DFT results

* gas-phase reaction NiCl2 → NiCl + Cl: r²SCAN-D4//PBE0-D3(BJ) bond dissociation enthalpy at 298 K 411.4 kJ/mol
* gas-phase reaction In(tBu)3 → In(tBu)2 + tBu: ωB97M(2)//PBE0-D3(BJ) (remark: not checked against measurements) bond dissociation enthalpy at 298 K 212.4 kJ/mol
* gas-phase reaction SeMe(nPr) → SeMe + nPr: r²SCAN-D4//PBE0-D3(BJ) bond dissociation enthalpy at 298 K 236.1 kJ/mol
* the gas-phase reaction Bi(iBu)3 → Bi(iBu)2 + iBu: r²SCAN-D4//PBE0-D3(BJ) (remark: not checked against measurements) bond dissociation enthalpy at 298 K 183.0 kJ/mol
* gas-phase reaction NH2Br → NHBr + H: ωB97M-V//PBE0-D3(BJ) (remark: not checked against measurements) bond dissociation enthalpy at 298 K 392.4 kJ/mol, Gibbs energy of reaction at 298 K and 1 bar 358 kJ/mol, Gibbs energy of reaction at 500 K and 1 bar 334 kJ/mol, Gibbs energy of reaction at 700 K and 1 bar 309 kJ/mol
* gas-phase reaction GaH2(vinyl) → GaH2 + vinyl: CCSD(T)//PBE0-D3(BJ) (remark: not checked against measurements) bond dissociation enthalpy at 298 K 358.6 kJ/mol
* gas-phase reaction SnMe3(OH) → SnMe3 + OH: ωB97M(2)//PBE0-D3(BJ) (remark: not checked against measurements) bond dissociation enthalpy at 298 K 405.3 kJ/mol
* gas-phase reaction SiMe3(NHtBu) → SiMe3 + NHtBu: ωB97M(2)//PBE0-D3(BJ) (remark: not checked against measurements) bond dissociation enthalpy at 298 K 431.6 kJ/mol